Simulation summary

r2SCAN predicts that AcTcSi (P4/nmm) has a magnetic moment of 0.00 μB per atom.
vdW-DF3-opt2 predicts that NaSnP (P63mc, #186) has a magnetic moment of 0.00 μB per atom.
PBEsol predicts that HfWB2 (Amm2) has a magnetic moment of 0.00 μB per atom.
r2SCAN gives MnFe6Rh (R-3m, #166) a magnetic moment of 2.66 μB per atom.
vdW-DF-cx predicts that magnesium imide (P4/nmm, #129) has a magnetic moment of 0.00 μB per atom.
r²SCAN+rVV10 predicts that Cd2ZrF8·6H2O (C2/c, #15) has a magnetic moment of 0.00 μB per atom.
r²SCAN+rVV10 predicts that Sr3GeN (Cmcm, #63) has a magnetic moment of 0.00 μB per atom.
r2SCAN gives La3ZrSb2 (P-4m2) a magnetic moment of 0.14 μB per atom.
PBEsol gives CdZn (R-3m) a magnetic moment of 0.00 μB per atom.
PBEsol predicts that LiNi2Be (Fm-3m, #225) has a magnetic moment of 0.00 μB per atom.
PBEsol gives ScTiN2 (I41/amd, #141) a magnetic moment of 0.00 μB per atom.
HSE06 predicts that potassium tetracyanoplatinate (P21/c, #14) has a magnetic moment of 0.00 μB per atom.
r2SCAN predicts that LiYRh4 (P63mc, #186) has a magnetic moment of 0.00 μB per atom.
r2SCAN predicts that Ga2NbSbO8 (P2, #3) has a magnetic moment of 0.00 μB per atom.
r²SCAN+rVV10 gives BaNiP (P63/mmc) a magnetic moment of 0.00 μB per atom.
r²SCAN+rVV10 predicts that Cs3As2Cl9 (P-3m1, #164) has a magnetic moment of 0.00 μB per atom.